{"formula": "regular In–O bond near the interface between amorphous InGaZn₄O₇ and amorphous Al₂O₃ on top of it", "case": "2.0 Å into the amorphous InGaZn4O7 from interface 2, total charge 0, reaction: In-O + H2O → In-OH + H-O", "xc": "HISS", "remark": "one path at one site in one model; not checked against measurements", "formation energy of the initial state from the neutral site and gas-phase H₂O [eV]": 0.36, "relative energy of the final state (zero: separated neutral site and H₂O gas molecule) [eV]": 0.21}
{"formula": "perovskite BaZrO3", "case": "(110) film at 0% biaxial strain, space group C2/c, pseudocubic axes a ≤ b, single domain at 0 K and fixed strain", "xc": "r²SCAN+rVV10 with PBEsol's Born charges and ε∞", "remark": "not checked against measurements; its symmetry isn't settled", "directionally averaged static relative permittivity ε_r": 49.1, "out-of-plane static dielectric constant": 48.7, "zero-frequency relative permittivity along a": 49.4, "static κ along the b axis": 48.2, "c-axis static κ": 49.6}
{"formula": "aqueous cleavage of the Ge-Ge bond of Ge(GeH3)(OH)2-GeH3 (a cluster model of germanium) by F⁻ with NH4⁺", "case": "3 additional explicit water molecules, 1 M preassociated etchant, associative pathway", "xc": "LC-ωPBE-D3(BJ)/SMD//B3LYP-D4", "remark": "this method missed its lab check", "Gibbs free energy change from the separated reactants to the product complex at 25 °C [kJ/mol]": 34.2}
{"formula": "gas-phase dissociative electron attachment e⁻ + MoCpCl(CO)3 → MoCpCl(CO)2⁻ + CO", "xc": "ωB97M-V//ωB97X-D3(BJ)", "remark": "not checked against measurements", "thermochemical threshold at 0 K [eV]": -0.96}
{"formula": "EI fragmentation of gaseous Zn(OAc) to Zn⁺ (Zn(OAc) + e⁻ → Zn⁺ + OAc + 2e⁻)", "xc": "B2GP-PLYP-D3(BJ)//ωB97X-D3(BJ)", "remark": "not checked against measurements", "thermochemical threshold at 0 K [eV]": 11.34}
{"formula": "bare molybdenum(110)", "case": "reaction Ru(tmm)(CO)3 → C7H5O3Ru* + H* (by C-H scission; Ru(tmm)(CO)3 = tricarbonyl(trimethylenemethane)ruthenium) at a full inhibitor layer of bis(dimethylamino)dimethylsilane (bound by SiMe2(NMe2)2 → SiC6H17N2* + ½ H2; 2.0 per nm²), 1.54 nm² supercell, gas pressure 10 Pa", "xc": "transition-state theory on optB88-vdW//r²SCAN+rVV10", "remark": "not checked against measurements; an unconfirmed saddle; the inhibitors move aside, over an unknown barrier; with estimated vibrations", "log10 of the forward rate constant from the adsorbed state (s⁻¹) at 250 °C": 11.4, "lg(k_rev/s⁻¹), T = 250 °C": 9.4, "log10 of the reaction probability per surface collision at 250 °C": -1.5}
{"formula": "Al(O) Σ11 (113)/[1-10] symmetric tilt grain boundary, fcc Al host with O at the boundary", "case": "area per solute atom of 0.93 nm²", "xc": "DFT-r2SCAN", "remark": "only its sign was checked against measurements", "Δ(2γ_int) per solute atom in the Rice-Wang model, solute in the as-cleaved position (negative = embrittling) [eV]": -0.44, "change in work of separation per area, solute retained at the site exposed by cleavage [J m⁻²]": -0.08}
{"formula": "[HfF₃(OH)₃]²⁻ anion in water", "case": "octahedral, spin multiplicity 1", "xc": "ωB97M-V/SMD//B3LYP-D4 with 12 explicit outer waters", "summed IAO partial charge of the outer waters [e]": -0.60}
{"formula": "Rh₂YSi₂", "sg": "#139", "case": "no grain boundaries, completely diffuse surface scattering, orientation average", "xc": "r²SCAN + a Boltzmann size-effect model", "remark": "not checked against measurements; its bulk resistivity comes from a calculation that missed its lab check", "thin-film resistivity at 295 K and 5 nm thickness [uOhm cm]": 38.8, "thin-film resistivity at 295 K and 10 nm thickness [uOhm cm]": 30.1, "thin-film resistivity at 295 K and 20 nm thickness [uOhm cm]": 25.4, "thin-film resistivity at 295 K and 50 nm thickness [uOhm cm]": 22.6}
{"formula": "(1 1 1) antiphase boundary with Os excess and displacement vector 1/2[1 -1 1] in CsCl-structured OsAl", "xc": "RPBE", "remark": "not checked against measurements", "anti-phase boundary energy with μ_Al set to that of elemental aluminum [J m⁻²]": 1.497}
{"formula": "single gas-phase pair of neutral Zn and Ba atoms", "case": "zero of energy at infinitely separated atoms, lowest electronic state obtained", "xc": "scalar-relativistic CCSD(T)", "remark": "not checked against measurements", "E_int at R = 1 Å [eV]": 178.0, "E_int at R = 1.1 Å [eV]": 115.4, "E_int at R = 1.2 Å [eV]": 77.11, "E_int at R = 1.3 Å [eV]": 52.65, "E_int at R = 1.4 Å [eV]": 36.49, "E_int at R = 1.5 Å [eV]": 25.64}
{"formula": "single gas-phase pair of neutral Li and Zn atoms", "case": "head-on impact, CM-frame energies, lowest electronic state obtained", "xc": "scalar-relativistic Hartree-Fock", "remark": "not checked against measurements", "distance of closest approach at 1 eV [angstrom]": 2.095, "distance of closest approach at 3 eV [angstrom]": 1.673, "distance of closest approach at 10 eV [angstrom]": 1.214, "distance of closest approach at 30 eV [angstrom]": 0.896, "distance of closest approach at 100 eV [angstrom]": 0.638, "distance of closest approach at 300 eV [angstrom]": 0.4321}
{"formula": "ScAl₃", "sg": "#221", "case": "random distribution of interstitial hydrogen, 2.9 per 100 lattice sites, initial site selected by a machine-learning potential", "xc": "DFT-PBEsol", "remark": "the interstitials may not be on their most stable site", "rms displacement u_rms of atoms from their lattice sites [angstrom]": 0.05, "largest principal strain against the perfect crystal at equal volume (in any cell, uncertain by up to 2 points) [%]": 0.2, "average number of Al neighbors per interstitial atom": 3, "average number of Sc neighbors per interstitial atom": 1}
{"formula": "fluorine substituting for oxygen in amorphous gallium zinc oxide with Ga:Zn = 1:5", "case": "O site originally coordinated by four Zn atoms at 1.96, 2.00, 2.02 and 2.03 Å", "xc": "HSE06 (relaxed in HSE06)", "remark": "a learned potential made the glass; not checked against measurements; one site in one model", "energy of reaction of ½F₂ with the oxygen vacancy of charge 0 to give a filled site of charge +1 (Fermi level at the bottom of the conduction band, negative if energetically favourable) [eV]": -3.84, "energy of reaction of ½F₂ with the oxygen vacancy of charge +2 to give a filled site of charge +1 (Fermi level at the bottom of the conduction band, negative if energetically favourable) [eV]": -5.09}
{"formula": "CH₃C(C)CHC(CH)CH₃* → CH₃C(CH)CHC(C)CH₂* + H* on Ru(10-15)", "xc": "RPBE//rev-vdW-DF2", "remark": "not checked against measurements", "energy change of the surface reaction, each species adsorbed on its own [eV]": -0.63}
{"formula": "one Hf atom on free-standing monolayer 1H-MoS2 with a 21.8° tilt boundary of pentagons and heptagons, with Mo-Mo bonds", "xc": "RPBE on r²SCAN+rVV10 geometries", "remark": "not checked against measurements; leaving the opening costs more", "penetration barrier through the sheet from the landing site [eV]": 1.74}